According to rev-vdW-DF2, Au3AsSeS2 (Cm) (remark: doubtful) has a D(E) averaged from about 0.2 eV below to about 0.2 eV above E_F of 0.041 states/eV per atom.

According to HSE06, PtRu (Pm-3m) has a D(E) averaged from about 0.2 eV below to about 0.2 eV above E_F of 0.785 states/eV per atom and a Fermi-surface average of v_F of 6.835 10⁵ m/s.